DFT results

Task: estimate the MACE-MPA-0 (machine-learned potential) result for Y4SiSe3 [I4/mmm, no. 139].
Answer: elastic stiffness constant C44 30.73 GPa, Voigt-Reuss-Hill Poisson ratio ν_VRH 0.238, longitudinal wave velocity of the polycrystalline aggregate 5.018 km/s, vt (polycrystal) 2.942 km/s and θD^el 335.2 K

Q: What does PET-OMat-S (machine-learned potential) give for BaMnCoP2 [I-4m2, no. 119]?
A: The elastic stiffness constant C44 is 40.19 GPa, the Voigt-Reuss-Hill Poisson ratio ν_VRH is 0.244, the longitudinal wave velocity of the polycrystalline aggregate is 5.062 km/s, the vt (polycrystal) is 2.947 km/s and the θD^el is 368.6 K.

Q: What does PBEsol give for Ca2CuSb [I4/mmm, no. 139]?
A: The elastic stiffness constant C44 is 25.77 GPa, the Voigt-Reuss-Hill Poisson ratio ν_VRH is 0.244, the longitudinal wave velocity of the polycrystalline aggregate is 4.316 km/s, the vt (polycrystal) is 2.512 km/s and the θD^el is 285.1 K.

Task: estimate the HSE06 result for MgHgZn2Se4 [I-4, no. 82].
Answer: elastic stiffness constant C44 30.58 GPa, Voigt-Reuss-Hill Poisson ratio ν_VRH 0.325, longitudinal wave velocity of the polycrystalline aggregate 3.928 km/s, vt (polycrystal) 1.999 km/s and θD^el 227.0 K